Q: What does rev-vdW-DF2 give for an ordered monolayer of the carboxylic acid C9H18O2 (R-COOH → RCOO* + ½ H2, R = octyl) on bare Au(111) surface (molecular coverage 3.92 nm⁻², 2 per periodic cell) (remark: not checked against measurements; without the herringbone reconstruction)?
A: The reaction energy per molecule (from the uncoated surface and the gas, negative if favourable) is -0.32 eV, the reaction energy per area (from the uncoated surface and the gas, negative if favourable) is -1.3 eV/nm² and the work function of the uncoated surface is 5.49 eV.

Task: estimate the r²SCAN+rVV10 on rev-vdW-DF2 geometries result for an ordered monolayer of the alcohol C4H10O (R-OH → RO* + ½ H2, R = butyl) on bare Ru(0001) (4.54 molecules per nm², 2 per cell) (remark: not checked against measurements).
Answer: reaction energy per molecule (from the uncoated surface and the gas, negative if favourable) -1.11 eV and work function of the uncoated surface 5.16 eV